First-principles data

- Hf4Fe2In3Sn2 (space group P2/m), 119Sn Mössbauer spectrum: r2SCAN meta-GGA isomer shift (IS) at the Sn site relative to CaSnO3 or SnO2 1.86 mm/s, QS(Sn) 1.21 mm/s, EFG tensor eigenvalue Vzz for Sn -14.5 ×10²¹ V/m², ηQ(Sn) 0.17
- Sr3Ca4Sn4 (space group Immm): r2SCAN meta-GGA mean Bader atomic volume of strontium 24.3 Å3, mean Bader atomic volume of calcium 16.9 Å3, mean Bader atomic volume of tin 60.2 Å3
- Au8Si (space group #139): r2SCAN meta-GGA plasma frequency 6.30 eV, rms Fermi velocity ⟨v_F²⟩^(1/2) 9.06 ×10⁵ m/s, λ × ρ0 11.6 ×10⁻¹⁶ Ω m², minimum plasma energy ħω_p 6.10 eV, largest principal plasma frequency 6.68 eV, ρλ along the most favorable axis 10.1 ×10⁻¹⁶ Ω m²
- Ba2YScO5 (space group #36): r2SCAN meta-GGA compression modulus 73 GPa
- Na2U2PuSe6 (space group #12): r2SCAN+rVV10 mean Bader atomic volume of sodium 9.7 Å3, mean Bader atomic volume of uranium 21.6 Å3, mean Bader atomic volume of plutonium 21.6 Å3, mean Bader atomic volume of selenium 37.8 Å3
- CrFeRh2 (space group #119): r2SCAN meta-GGA Cr 3d orbital occupancy per atom 4.9, barycentre of the filled part of the Cr 3d band referenced to the Fermi energy -2.34 eV, Fe 3d orbital occupancy per atom 6.5, barycentre of the filled part of the Fe 3d band referenced to the Fermi energy -3.40 eV, Rh 4d orbital occupancy per atom 8.3, barycentre of the filled part of the Rh 4d band referenced to the Fermi energy -2.88 eV
- Nb2NiZn3 (space group #194): r2SCAN meta-GGA compression modulus 168 GPa
- CuAgZn (space group Imm2): r2SCAN meta-GGA Im ε_inter at ħω = 3 eV 4.3, Im ε_inter at ħω = 5 eV 4.0